Simulation summary

At the optB86b-vdW on r2SCAN geometries level, vacancy-mediated migration of Cr in molybdenum phosphide (MoP) (space group P-6m2) (on the Mo sublattice, in a pair with one Mo vacancy) (remark: not checked against measurements; activation energies built on it missed their lab check) shows an activation energy for migration within the (001) plane of 3.93 eV, an upper bound on the migration barrier for three-dimensional diffusion of 5.40 eV and a maximum saddle-point energy of the dopant-moving jumps, with the lowest dopant–vacancy pair as zero of 2.53 eV.